Crystal	System	Theory	Gd off-centering distance d_off [angstrom]
elemental silicon (Si)	Gd on a lattice site, q = +1, with off-site relaxation of the gadolinium atom	r2SCAN	0.90